Compound & Case & Theory & Remark & Arrhenius activation energy of the reaction from the adsorbed state (250 °C) [eV] & Log10 of the prefactor of the reaction from the adsorbed state in s⁻¹ (250 °C) & Log10 of the rate constant of the reaction from the adsorbed state in s⁻¹ (250 °C) & Log10 of the reverse rate constant in s⁻¹ (250 °C) & Log10 of the reaction probability per collision (250 °C) \\
\hline
amorphous SiO$_{2}$ surface with an OH density of 4.1 nm⁻² & reaction [C2H2N3]* + Ru(tmm)(CO)3 → [C2H2N3]Ru(tmm)(CO)2* + CO (Ru(tmm)(CO)3 = tricarbonyl(trimethylenemethane)ruthenium) at a full inhibitor layer of 1,2,4-triazole (bound by triazole + OH* → C2H2N3* + H2O; 3.4 per nm²), less one molecule per cell,, 1.45 nm² surface unit cell, gas-phase pressure of 10 Pa & transition-state theory on r2SCAN+rVV10 & not checked against measurements; from a constrained structure, not a true saddle; one patch of a glass that a learned potential made; the slab has a lower form; with estimated vibrations & 1.91 & 12.8 & -5.6 & 4.4 & -17.8 \\